[DFT-r2SCAN] Rh2Hf2Mg (No. 127): average Bader volume per Mg atom = 7.5 Å3, average Bader volume per Hf atom = 14.9 Å3, average Bader volume per Rh atom = 27.3 Å3
[DFT-r2SCAN] V6Mo5Sb (Immm): average Bader volume per V atom = 10.9 Å3, average Bader volume per Mo atom = 17.9 Å3, average Bader volume per Sb atom = 21.5 Å3
[r2SCAN+U+rVV10] C2H10F4MoN2O2 (No. 2): average Bader volume per N atom = 12.2 Å3, average Bader volume per H atom = 3.7 Å3, average Bader volume per Mo atom = 8.8 Å3, average Bader volume per C atom = 7.7 Å3, average Bader volume per O atom = 17.8 Å3, average Bader volume per F atom = 15.1 Å3
[r2SCAN+rVV10] ZnB2F8 (No. 12): average Bader volume per Zn atom = 9.2 Å3, average Bader volume per B atom = 1.0 Å3, average Bader volume per F atom = 13.9 Å3
[DFT-r2SCAN] Be3Ni2Co (No. 65): average Bader volume per Co atom = 15.8 Å3, average Bader volume per Ni atom = 15.0 Å3, average Bader volume per Be atom = 1.9 Å3
[r2SCAN+rVV10] ordered Rb0.5Na0.5LaBr4 (No. 10): average Bader volume per Rb atom = 28.1 Å3, average Bader volume per Na atom = 10.1 Å3, average Bader volume per La atom = 22.2 Å3, average Bader volume per Br atom = 44.0 Å3
[r2SCAN+rVV10] Na3InS3 (C2/c): average Bader volume per Na atom = 10.1 Å3, average Bader volume per In atom = 19.5 Å3, average Bader volume per S atom = 40.5 Å3
[r2SCAN+rVV10] C19H16F4O (No. 2): average Bader volume per C atom = 9.6 Å3, average Bader volume per H atom = 6.7 Å3, average Bader volume per O atom = 13.3 Å3, average Bader volume per F atom = 15.7 Å3
[DFT-r2SCAN] α-CsHF2 (I4/mcm): average Bader volume per Cs atom = 35.3 Å3, average Bader volume per H atom = 1.0 Å3, average Bader volume per F atom = 18.0 Å3
[DFT-r2SCAN] AlAu4Mg5 (No. 123): average Bader volume per Mg atom = 5.8 Å3, average Bader volume per Au atom = 30.2 Å3, average Bader volume per Al atom = 27.9 Å3
[DFT-r2SCAN] Ba2Pd5In4 (Fmmm): average Bader volume per Ba atom = 27.6 Å3, average Bader volume per Pd atom = 23.9 Å3, average Bader volume per In atom = 22.0 Å3
[r2SCAN+rVV10] Ca2SeAt2 (R-3m): average Bader volume per Ca atom = 14.4 Å3, average Bader volume per Se atom = 40.5 Å3, average Bader volume per At atom = 53.3 Å3
[DFT-r2SCAN] LaBa5 (No. 10): average Bader volume per Ba atom = 55.5 Å3, average Bader volume per La atom = 81.9 Å3
[DFT-r2SCAN] InAu3Mg2La3 (No. 38): average Bader volume per La atom = 23.9 Å3, average Bader volume per Mg atom = 8.8 Å3, average Bader volume per Au atom = 37.1 Å3, average Bader volume per In atom = 27.6 Å3
[DFT-r2SCAN] Ru5VZr6 (No. 71): average Bader volume per Zr atom = 13.6 Å3, average Bader volume per V atom = 15.4 Å3, average Bader volume per Ru atom = 22.8 Å3
[DFT-r2SCAN] Bi2Sn2Au2Pt (No. 12): average Bader volume per Pt atom = 24.4 Å3, average Bader volume per Au atom = 24.7 Å3, average Bader volume per Sn atom = 20.5 Å3, average Bader volume per Bi atom = 28.0 Å3
[r2SCAN+rVV10] PtCd2Br8 (No. 12): average Bader volume per Cd atom = 19.3 Å3, average Bader volume per Pt atom = 16.2 Å3, average Bader volume per Br atom = 34.2 Å3
[DFT-r2SCAN] GePO4F (No. 62): average Bader volume per Ge atom = 5.7 Å3, average Bader volume per P atom = 2.7 Å3, average Bader volume per O atom = 14.0 Å3, average Bader volume per F atom = 12.4 Å3
[r2SCAN+rVV10] RuTlRbBr6 (No. 149): average Bader volume per Rb atom = 29.1 Å3, average Bader volume per Tl atom = 22.7 Å3, average Bader volume per Ru atom = 14.9 Å3, average Bader volume per Br atom = 37.4 Å3
[r2SCAN+rVV10] C16H16S8 (No. 14): average Bader volume per C atom = 11.9 Å3, average Bader volume per H atom = 6.4 Å3, average Bader volume per S atom = 25.1 Å3
[DFT-r2SCAN] Ni5Te (No. 189): average Bader volume per Ni atom = 10.9 Å3, average Bader volume per Te atom = 16.9 Å3
[DFT-r2SCAN] NdV2O6(IO3) (Pbcm): average Bader volume per Nd atom = 16.0 Å3, average Bader volume per V atom = 7.2 Å3, average Bader volume per I atom = 15.0 Å3, average Bader volume per O atom = 15.3 Å3
[DFT-r2SCAN] ordered LaPd3As0.5P0.5 (No. 59): average Bader volume per La atom = 21.8 Å3, average Bader volume per Pd atom = 19.7 Å3, average Bader volume per As atom = 19.5 Å3, average Bader volume per P atom = 15.6 Å3
[r2SCAN+rVV10] Ba3SiSe5 (Pnma): average Bader volume per Ba atom = 27.4 Å3, average Bader volume per Si atom = 7.4 Å3, average Bader volume per Se atom = 36.4 Å3